Task: estimate the LAK on r²SCAN geometries result for an O atom (bonded to 1 Ga and 3 Zn; 3.15 Å from the defect) at an O vacancy (charge 0; the missing O was bonded to 1 In, 1 Ga and 1 Zn; nearest metals Zn at 2.2 Å, In at 2.2 Å, Ga at 2.6 Å, Zn at 3.2 Å and Zn at 3.3 Å) in low-density amorphous structure of InGaZnO₄ at 5.53 grams per cubic centimetre (remark: such values missed their lab check; a learned potential made the glass; it may ionize in a larger cell).
Answer: quadrupole coupling C_Q of ¹⁷O -2.48 MHz